Simulation summary

| Compound | Symmetry | measured | Functional | Formation energy [eV/atom] |
|---|---|---|---|---|
| Hg2AgPd5 | No. 123 | - | r2SCAN | -0.17 |
| Al5Mg6CsTe14 | No. 1 | - | r2SCAN | -0.88 |
| Ga2MgAs2Te2S2 | No. 166 | - | r2SCAN+rVV10 | -0.64 |
| Al2SrGeO6 | No. 149 | - | r2SCAN | -2.85 |
| Ni3In2S2 | R-3m | - | r2SCAN | -0.49 |
| Bi3CaGe3Sb5O24 | No. 143 | - | r2SCAN | -1.72 |
| ZnCN2 | P42/mmc | - | r2SCAN+rVV10 | -0.12 |
| GaInLiGeSb | No. 160 | - | r2SCAN+rVV10 | -0.25 |
| Ba4LiGe2ON5 | No. 2 | - | r2SCAN | -0.98 |
| Be4ZnTe5 | No. 82 | - | HSE06 | -0.51 |
| BaCdO4 | No. 88 | - | r2SCANh | -0.94 |
| GaAl3Te6 | P1 | - | r2SCAN+rVV10 | -0.48 |
| zinc-blende MgSe | No. 216 | MgSe (phase not stated): formation enthalpy = -272.9 kJ/mol | r2SCAN | -1.47 |
| HgAsP | P41212 | - | r2SCAN | 0.03 |
| InBO2 | No. 76 | - | r2SCAN | -1.94 |
| ScSbSe3 | No. 160 | - | r2SCAN | -1.08 |
| V3Mg3BaTlO12 | No. 15 | - | r2SCAN | -2.74 |
| Zr6CCl12 | R-3 | - | r2SCAN | -1.96 |
| ScZr2N3F2 | Cmcm | - | r2SCAN | -2.62 |
| Zn2Au2Cs | No. 139 | - | r2SCAN | -0.19 |
| Si13C14P | No. 146 | - | r2SCAN | -0.24 |
| Al3Fe2KTe2 | No. 13 | - | r2SCAN | -0.36 |
| CoBe3S4 | No. 156 | - | r2SCAN | -1.02 |
| Sn3CoF3 | No. 160 | - | r2SCAN+rVV10 | -1.57 |